Computed values

| Crystal | Symmetry | Theory | Remark | Result |
|---|---|---|---|---|
| ZnBi2 | P6/mmm | SevenNet-0 (machine-learned potential) | doubtful: it relaxed to a cell whose proportions differ from the given one's by over 8% | elastic constant C11 27.55 GPa; elastic constant C12 44.58 GPa; elastic constant C13 30.01 GPa; elastic constant C33 103.7 GPa; elastic constant C44 -1.00 GPa |
| Ni-Ag-Sn compound Ni12Ag3Sn | P4/mmm, no. 123 | r2SCAN | - | net moment 0.36 μB/atom |